DFT results

With RPBE//rev-vdW-DF2, we obtain for the reaction Mo(CO)5* → Mo(CO)4* + CO* on Si-terminated hexagonal MoSi2(10-11) (remark: the surface itself rearranges) an E$_{TS}$ − E$_{IS}$, with the adsorbed reactant as initial state of 0.23 eV.

Calculations on a hydrogen interstitial in rutile (TiO$_2$) (charge 0, spin 1/2, about C1 symmetry, nucleus: Ti with 6 O at 1.91 to 2.00 Å, 3.5 Å from the atom with the most spin) with r2SCAN on HSE06 geometries (remark: hardly checked against measurements for such a metal; much of the isotropic part may be the PAW potential's error; the orbital term is left out, and may be large; in a test radical the isotropic part was over 25% off the all-electron value) yield a ⁴⁷Ti Fermi contact term a$_{iso}$ of -2.58 MHz.

Calculations on gaseous Si(tBu)Cl3 (name: (tert-butyl)trichlorosilane) with binary-encounter-Bethe (BEB) theory on Hartree-Fock orbitals with an ωB97M-V threshold (remark: not checked against measurements) yield a σ$_{ion}$ (total, electron impact, 12 eV) of 0.201 Å², a σ$_{ion}$ (total, electron impact, 15 eV) of 1.76 Å², a σ$_{ion}$ (total, electron impact, 20 eV) of 6.74 Å², a σ$_{ion}$ (total, electron impact, 30 eV) of 14.1 Å², a σ$_{ion}$ (total, electron impact, 50 eV) of 20.3 Å² and a σ$_{ion}$ (total, electron impact, 70 eV) of 21.5 Å².

Calculations on substitutional germanium on the hafnium site in HfZrO$_4$ (#65) with DD-RSH-CAM yield a nearest-neighbor Ge-O distance (charge state +2) of 1.77 angstrom, an off-center displacement of Ge (charge state +2) of 0.37 angstrom, a nearest-neighbor Ge-O distance (charge state +1) of 1.85 angstrom, an off-center displacement of Ge (charge state +1) of 0.17 angstrom, a nearest-neighbor Ge-O distance (charge state 0) of 1.94 angstrom and an off-center displacement of Ge (charge state 0) of 0.00 angstrom.

With r2SCAN, we obtain for the complex formed by an oxygen monovacancy and substitutional magnesium on the zinc site in InGaZnO$_4$ (#10) (ordered-cation model, O site with local environment In×3, Zn×1, mean 2.12 Å, N↑ − N↓ equivalent to 0 μB at q = +2 and 1 μB at q = +1) (remark: one charge is never the lowest (negative U); the pair isn't bound at some charges) a mass-weighted displacement ΔQ between charge states +2 and +1 of 5.92 amu^½ Å and a largest atom displacement on changing charge state, +2/+1 of 0.45 angstrom.

Calculations on the gas-phase dissociation S2Cl2⁻ → SCl⁻ + SCl (parent molecule: disulfur dichloride) with ωB97M-V//ωB97X-D3(BJ) (remark: not checked against measurements) yield a dissociation energy (T = 0 K) of 2.13 eV.

Calculations on the gas-phase reaction WCp(CO)2(NO) → WCp(CO)(NO) + CO with PBE0-D3(BJ) (remark: this method missed its lab check; a ground state's spin is unsure) yield a BDE_298 of 272.0 kJ mol⁻¹ and a ΔS(298 K, 1 bar) for the reaction of 158 J/(mol K).

With ωB97M-V//ωB97X-D3(BJ), we obtain for gaseous Fe(NO)2 (name: dinitrosyliron) (remark: not checked against measurements; unsure, as CCSD(T) disagrees; spin-contaminated) an adiabatic ionization energy of 8.04 eV.

With HSE06 on r2SCAN+rVV10 geometries, we obtain for monoclinic (P21/c) Hf0.5Zr0.5O2 with Gd on 6.25% of the cation sites and compensating vacancies on 1.56% of the O sites (clamped to the polar phase's (001) plane at +3% biaxial strain, in its own lowest orientation, one quasi-random Hf15Zr15Gd2O63 cell) (remark: not checked against measurements; 4f levels left out) a shift of the highest occupied level from its position in the polar Pca2_1 film, using anion alignment of 0.05 eV and a CBO with respect to the polar Pca21 film, aligned at the anions of 0.51 eV.

With harmonic transition-state theory on RPBE//rev-vdW-DF2, we obtain for the reaction CHC* → CH* + C* on Mo(321) a log10 of the rate constant of the forward reaction in s⁻¹ at 200 °C of -1.0, a log10 of the rate constant of the forward reaction in s⁻¹ at 300 °C of 1.5, a log10 of the rate constant of the forward reaction in s⁻¹ at 400 °C of 3.3 and a log10 of the reverse rate coefficient in s⁻¹ per surface site at 300 °C, for unit coverages of the reacting species of 3.6.

Calculations on the gas-phase ion-pair formation e⁻ + SiI(OMe) → SiI⁺ + OCH3⁻ + e⁻ with r2SCAN-D4//ωB97X-D3(BJ) (remark: not checked against measurements) yield a 0 K thermochemical threshold energy of 10.37 eV.

Calculations on the band of the Si-H stretch of SiH bonded to Ge and two Si (one mode per cell) at the reacting site before the step H* + H* → H2(g) (at two bonded surface atoms (Ge-H and Ge-H)) on hydrogen-covered silicon (110) (cell area 1.3 nm²) with rev-vdW-DF2 yield a harmonic frequency of 2075 cm⁻¹.

With HSE06 on r2SCAN geometries, we obtain for a Zn atom (with a share of the trapped electrons; neighbours O at 1.97, 2.02 and 2.14 Å; nearest metal Zn at 2.55 Å; 1.67 Å from the defect) at an O vacancy (charge 0; the missing O was bonded to 4 Zn; nearest metals Zn at 1.7 Å, Zn at 1.9 Å, Zn at 1.9 Å, Zn at 3.0 Å and In at 3.4 Å) in amorphous oxide with a metal composition of In:Ga:Zn = 1:1:4 (remark: such values missed their lab check; a learned potential made the glass) an electric quadrupole interaction constant C_Q(⁶⁷Zn) of 23.5 MHz and a quadrupolar asymmetry parameter η$_Q$ of 0.50.

With PBEsol, we obtain for cubic NbC (remark: not checked against measurements) a λ$_{ep}$ of 0.812, a transport electron-phonon coupling constant λ$_{tr}$ of 1.06 and a logarithmic average phonon frequency ω$_{log}$ of 28.3 meV. As measured, it has an electron–phonon coupling constant of 0.61.

Calculations on the reaction dmap* → CH3N(CH3)CH2C(CH3)O* + H* on Ni/Si-terminated NiSi(010) (axes b < a < c) (dmap: 1-dimethylamino-2-propoxide) with harmonic transition-state theory on optB88-vdW//rev-vdW-DF2 (remark: the same calculation in rev-vdW-DF2 missed its lab check on barriers; the barrier may be too low, as DFT didn't follow the whole path) yield a log10 of the rate constant of the forward reaction in s⁻¹ at 200 °C of 2.1, a log10 of the rate constant of the forward reaction in s⁻¹ at 300 °C of 4.0, a log10 of the rate constant of the forward reaction in s⁻¹ at 400 °C of 5.3 and a log10 of the reverse rate coefficient in s⁻¹ per surface site at 300 °C, for unit coverages of the reacting species of 1.1.

With rev-vdW-DF2, we obtain for Fe_Mo point defect in suspended monolayer 2H-MoSe$_2$ (remark: a lower bound, as the guest's own compounds aren't counted; not checked against measurements) an E$_{form}$ of the neutral defect, Mo-rich, Fe reference: bcc bulk of 2.42 eV and an E$_{form}$ of the neutral defect, Se-rich, Fe reference: bcc bulk of 0.57 eV.

Calculations on the reaction Ru(dmbd)(CO)3 → Ru(dmbd)(CO)2* + CO* (Ru(dmbd)(CO)3 = tricarbonyl(2,3-dimethylbutadiene)ruthenium) at a full inhibitor layer of acetylacetone (enol) (bound by Hacac → C5H7O2* + ½ H2; 2.7 per nm²) on bare (111) face of copper (A = 1.48 nm², P = 10 Pa) with transition-state theory on rev-vdW-DF2//r2SCAN+rVV10 (remark: not checked against measurements; the inhibitors move aside, over an unknown barrier; with estimated vibrations) yield an activation energy for reaction out of the adsorbed state from the Arrhenius equation at 250 °C of 1.42 eV, a log10 of the first-order rate constant for reaction of the adsorbed species, in s⁻¹, at 250 °C of -2.6, a log10 of the reverse rate constant in s⁻¹ at 250 °C of 11.8 and a log10 of the forward turnover frequency in s⁻¹ at 250 °C, neglecting the reverse reaction of -13.6.

Calculations on anatase TiO2 with 7 Sn for Ti in 8 formula units (one quasi-random cell, stress-free, space group P-42m, the ideal anatase cell's axes a ≤ b) with PBEsol (remark: the same calculation in r2SCAN+rVV10 missed its lab check) yield a soft-mode frequency ω$_s$ in the a direction of 241 cm⁻¹, a soft phonon frequency for polarization along b of 241 cm⁻¹, a frequency of the c-polarised soft phonon of 429 cm⁻¹, a soft-mode fraction of the ionic dielectric constant along a of 0.27, a relative contribution of the soft mode to the lattice dielectric constant along b of 0.27 and a soft-mode fraction of the ionic dielectric constant along c of 0.87.

With r2SCAN+rVV10, we obtain for tetragonal (P42/nmc) HfO2 with Gd on 6.25% of the cation sites and Nb on 6.25% of the cation sites (stress-free, one quasi-random Hf28Gd2Nb2O64 cell) (remark: the tetragonal cell is distorted, and is tetragonal only on average) a mass density of 10.111 g/cm^3 and an effective polar phonon frequency of 211 cm⁻¹.

Calculations on the gas-phase dissociative ionization e⁻ + Ir(acac)(CO) → Ir(acac) + CO⁺ + 2 e⁻ (acac: acetylacetonato) with ωB97M-V//ωB97X-D3(BJ) (remark: not checked against measurements) yield a 0 K thermochemical threshold energy of 17.11 eV.

With ωB97M-V//r2SCAN+rVV10, we obtain for the reaction H* + H* → H2(g) (recombinative desorption) at the two atoms of one dimer (In-H and P-H) on otherwise bare InP(001)-(2×4) with surface heterodimers (2.77 nm² surface cell) (remark: r2SCAN+rVV10 missed its lab check on barriers) an energy barrier of 1.67 eV and a backward barrier from the adsorbed products of 1.29 eV.

Calculations on dissociative electron attachment to gas-phase Si$_2$HCl$_5$ yielding SiCl$_3$SiHCl⁻ + Cl (parent molecule: pentachlorodisilane) with PBE0-D3(BJ)//ωB97X-D3(BJ) (remark: not checked against measurements) yield a 0 K thermochemical threshold energy of 1.71 eV.

With scalar-relativistic r2SCAN, we obtain for an isolated neutral F–Tl atom pair (in the lowest electronic state located) an energy of the highest occupied orbital at an internuclear distance of 0.6 Å of -3.40 eV, an energy of the highest occupied orbital at an internuclear distance of 0.7 Å of -3.62 eV, an energy of the highest occupied orbital at an internuclear distance of 0.8 Å of -3.42 eV, an energy of the highest occupied orbital at an internuclear distance of 0.9 Å of -3.31 eV, an energy of the highest occupied orbital at an internuclear distance of 1 Å of -3.23 eV and an energy of the highest occupied orbital at an internuclear distance of 1.1 Å of -2.85 eV.

Calculations on the gas-phase dissociation RhCp(py)⁻ (rearranged) → RhCp⁻ + pyridine (py: pyridine) with ωB97M-V//ωB97X-D3(BJ) (remark: not checked against measurements) yield a dissociation energy (T = 0 K) of 1.90 eV.